DFT results

Crystal  Method  Interfacial energy per unit area (γ_int) [J m-2]
interface between VB and ZnO(0001)  r2SCAN meta-GGA  -0.59
interface between ZrSi and Si(001)  r2SCAN meta-GGA  1.62
BaSi6 on ZnO(000-1)  r2SCAN meta-GGA  -3.43
interface between Sc₃CoC₄ and ZnO(101̄0)  r2SCAN meta-GGA  -2.92
interface between YSi and SiGe(001)  r2SCAN meta-GGA  0.82
interface between TiZn₂ and α-Ga₂O₃(0001)  r2SCAN meta-GGA  -4.04
interface between GdSi and Si(001), with H segregated at the interface  r2SCAN meta-GGA  0.66
CaAl2 on SiGe(001)  r2SCAN meta-GGA  0.49